Calculated properties

Q: What does r2SCAN+rVV10 with HSE06 band edges give for the cubic LaAlO₃ (110)/cubic CdS (110) interface?
A: The VBO (LaAlO₃ − CdS) is -1.31 eV and the CBO (LaAlO₃ − CdS) is 1.45 eV.

Task: estimate the r2SCAN+rVV10 result for the InP (100)/InAs (100) interface, fit 4.
Answer: VBO (InP − InAs) -0.31 eV